Simulation summary

| crystal | space group | case | method | calculated band gap [eV] | experiment |
|---|---|---|---|---|---|
| CsRhTe2 | R-3m | - | GW (G0W0 from HSE06) | 1.70 | - |
| B2AsP | P3m1 | 3 + 3 superlattice | vdW-DF-C09 | 1.01 | - |
| Mn4Al3Si | P4/mmm | +0.75% isotropic strain within the (001) plane | GGA-PBEsol | 0.00 | - |
| Hf3Te2 | I4/mmm | - | HSEsol | 0.00 | - |
| BeZn3SeTe3 | Amm2 | - | HSE | 2.11 | - |
| MgTe | P4_2/mnm | - | DSH | 3.79 | MgTe (phase not stated): band gap = 3.49 eV |
| Zr2TiMnAl3 | P6mm | - | PBEsol+DMFT | 0.00 | - |
| ordered Ga0.2Al0.8N | I-4 | P = 10 GPa | GGA-PBEsol | 3.27 | - |
| As2SSe2 | C2/m | - | rSCAN | 0.78 | As2SSe2 (amorphous): optical gap = 1.94 eV |
| Cs5CuO2Te | P4/mmm | P = 0.5 GPa | GGA-PBEsol | 0.78 | - |
| ZrTiNb2N2 | Pm | with the lattice vectors of ZrTiMo2N2 | GGA-PBEsol | 0.00 | - |
| PtMn3B2 | Fmm2 | - | HSE | 0.00 | - |
| ordered Ge0.125Si0.875C | R3m | - | LC-ωPBE+SOC | 7.35 | - |
| InCl2Br | C2/m | +3% shear strain between [010] and [001] | HSE06+D3 | 4.35 | - |
| K2InGaH4 | Amm2 | - | HISS | 1.93 | - |
| Al4HfTiO10 | Amm2 | - | HSE | 4.99 | - |